Simulation summary

| Crystal | Space group | System | Functional | Calculated VBM–CBM gap [eV] |
|---|---|---|---|---|
| half-Heusler TiPtGe | - | +1.5% biaxial strain parallel to (110) | HSE06 | 1.5 |
| Y2O2Se | P-3m1 | -3% axial strain in the [11-20] direction | ωB97X | 7.7 |
| Nb6Mn4CoPd | I4/mmm | - | r²SCAN | 0.0 |
| PbHg2ZnTeS3 | Pmm2 | - | PBE0 | 2.4 |